Calculated properties

trirutile magnesium antimonate
functional: r²SCAN+rVV10
density: 6.03 g/cm³
energy above competing phases: -138 meV/atom
cohesive energy: 4.75 eV/atom
experimental value: density = 5.99 g/cm³ (byströmite, calculated from X-ray cell)

SrSn$_4$As$_5$ [#87]
functional: r²SCAN
density: 6.23 g/cm³
energy above competing phases: 114 meV/atom
cohesive energy: 3.17 eV/atom
states at Fermi level: 0.26 per eV per atom

lead hafnate (PbHfO$_3$) [#148]
functional: r²SCAN
density: 8.27 g/cm³
energy above competing phases: 56 meV/atom
cohesive energy: 6.26 eV/atom

potassium trivanadate (KV$_3$O$_8$) [#11]
functional: r²SCAN
density: 3.32 g/cm³
energy above competing phases: -5 meV/atom
cohesive energy: 5.66 eV/atom

Mo4GaC3 [P63/mmc]
functional: r²SCAN
density: 8.42 g/cm³
cohesive energy: 6.01 eV/atom
states at Fermi level: 0.454 per eV per atom

CsNi$_3$Sc$_{12}$Ge$_3$Te$_{12}$ [#189]
functional: r²SCAN
density: 4.94 g/cm³
energy above competing phases: 11 meV/atom
cohesive energy: 4.55 eV/atom
states at Fermi level: 0.31 per eV per atom

SrTh2SnBiSb [P3m1]
functional: r²SCAN+rVV10
density: 7.99 g/cm³
energy above competing phases: 28 meV/atom
cohesive energy: 4.86 eV/atom
states at Fermi level: 0.12 per eV per atom

Sc$_6$HfZr$_2$ [#38]
functional: PBEsol
density: 5.07 g/cm³
energy above competing phases: 15 meV/atom
states at Fermi level: 1.51 per eV per atom

La$_{11}$LuRu$_{36}$Si$_{23}$C [#38]
functional: r²SCAN
density: 8.41 g/cm³
energy above competing phases: 117 meV/atom
cohesive energy: 6.06 eV/atom
states at Fermi level: 0.35 per eV per atom

Sc$_3$Ta$_3$Os$_8$Sn$_2$ [#221]
functional: r²SCAN+rVV10
density: 15.77 g/cm³
cohesive energy: 7.49 eV/atom
states at Fermi level: 0.06 per eV per atom

CuMg2GaTe4 [I-42m]
functional: r²SCAN+rVV10
density: 4.78 g/cm³
energy above competing phases: 41 meV/atom
cohesive energy: 3.24 eV/atom

rock-salt GeS [Fm-3m]
functional: r²SCAN+rVV10
density: 4.49 g/cm³
cohesive energy: 3.75 eV/atom
states at Fermi level: 0.003 per eV per atom
experimental value: GeS (Pnma): cohesive energy = 715 kJ/mol (heats of formation); GeS (amorphous): density = 3.31 g/cm³